Calculated properties

* ZrTa2Si6 [C222], -1.6% biaxial strain in the (010) plane: r²SCAN a 4.791 Å, cell length b 8.410 Å, cell parameter along the c axis 6.554 Å, ρ_calc 7.818 g/cm^3, average nearest-neighbor distance 2.559 Å, shortest bond length from Zr to its first coordination sphere 2.632 Å